Simulation summary

formula & space group & functional & formation energy [eV per atom] \\
\hline
Cu16Mg7VO32 & Cm, no. 8 & r2SCAN+U & -1.3 \\
Ba2TmBiO6 & R-3, no. 148 & r2SCAN meta-GGA & -2.7 \\
RbBiS2 & R-3m, no. 166 & r2SCAN+rVV10 & -0.9 \\
CuInGeSe4 & I-4, no. 82 & r2SCAN+rVV10 & -0.4 \\
Rb3InAs2 & Ibam, no. 72 & r2SCAN+rVV10 & -0.6 \\
Sr2TmBiO6 & P21/c & r2SCAN meta-GGA & -2.7 \\
CdZn2Te3 & Cc, no. 9 & HSE06+D3 & -0.5 \\
RbZnBr3 & P21, no. 4 & r2SCAN meta-GGA & -1.5 \\